{"compound": "Na₂HfTe₃", "space_group": "C2/m", "method": "HSE", "calculated band gap [eV]": 1.6}